Compound & Space group & Method & Crystallographic density D$_{x}$ [g/cc] & ΔE vs. competing phases [meV per atom] & Fermi-level density of states [per eV per atom] \\
\hline
Ni$_{4}$Ga$_{3}$Ge$_{4}$ & R3m, #160 & DFT (LDA) & 7.96 & 29 & 0.29 \\